Computed values

| Formula | Symmetry | System | Method | Remark | Magnetization M [μB per atom] | lab value |
|---|---|---|---|---|---|---|
| Ni5Ge | - | slab cut parallel to the (100) plane, ≈11 Å thick, Ni → Co substitution at the outermost Ni sites | HISS | - | 0.81 | - |
| KNaSmTaO5 | P4/nmm | (100) surface, 8.5 Å film | r2SCAN meta-GGA | - | 0.56 | - |
| L12 CrPt3 | Pm-3m | (311) surface, 4.7 Å film | vdW-DF-cx | - | 0.63 | - |
| Cr2TaNbC4 | R-3m | (11-20) surface, 4.6 Å film | HISS | - | 0.58 | - |
| Ni2MnGa | I4/mmm | - | MS0 | - | 1.12 | Ni2MnGa (martensite): saturation moment per atom 1 μB (approximate, read from composition map) |
| FeNi2 | Cmcm | (001) surface plane, t_film = 7.0 Å | r2SCAN meta-GGA | - | 1.49 | - |
| Co3NiCu2 | P-6m2 | (11-20) surface plane, t_film = 3.7 Å | r2SCAN meta-GGA | - | 1.11 | - |
| MnFePt2Ni8 | C2/m | - | r²SCAN+rVV10 | - | 1.13 | - |
| EuIn4 | C2/m | (110) surface plane, t_film = 8.8 Å | GGA-PBEsol | - | 1.42 | - |
| GdTlSe2 | R-3m | - | HSEsol | - | 1.75 | - |
| Ru2Ni3Cu2 | R-3m | (11-20) surface, 6.5 Å film | r²SCAN+rVV10 | - | 0.36 | - |
| Ni2P2O7 | C2/m | (110) surface, 5.0 Å film | r²SCAN+rVV10 | not the ground state | 0.36 | - |